Calculated properties

At the r2SCAN level, ThPd2Ge2 (I4/mmm) shows a formation energy of -0.85 eV/atom.

At the TPSS level, monoclinic Al$_{4}$B$_{4}$N$_{7}$As (Pm, No. 6) (remark: doubtful: it includes the strain energy of another functional's geometry) shows a formation energy of -0.74 eV/atom.

According to PBE, orthorhombic Zr$_{3}$BiN (Cmcm, No. 63) has a formation energy of -0.92 eV/atom.

According to LDA, rhombohedral Nb$_{5}$CN$_{4}$ (R$\bar{3}$m, No. 166) has a formation energy of -1.44 eV/atom.

According to PET-OMat-S (machine-learned potential), AuAg2Sb (P3m1) has a formation energy of 0.11 eV/atom.

According to PBE, Sn6S5Se (Amm2) (remark: doubtful: it includes the strain energy of another functional's geometry) has a formation energy of -0.49 eV/atom.

At the PBEsol level, NaLaSeTe (R3m) shows a formation energy of -1.57 eV/atom.

At the MS2 level, SiSn (P63/mmc) (remark: doubtful: it includes the strain energy of another functional's geometry) shows a formation energy of 0.49 eV/atom.

According to PBE, rhombohedral ordered Ta$_{1.5}$Nb$_{1.5}$Sn (R32, No. 155) has a formation energy of -0.08 eV/atom.

According to PBE+U, cubic NaMn$_{3}$Fe$_{4}$O$_{12}$ (Im$\bar{3}$, No. 204) has a formation energy of -1.72 eV/atom.

At the LDA level, cubic ScSn$_{3}$As$_{4}$ (Pm$\bar{3}$m, No. 221) shows a formation energy of -0.37 eV/atom.

According to PBE, hexagonal AgFeP (P$\bar{6}$2m, No. 189) has a formation energy of 0.35 eV/atom.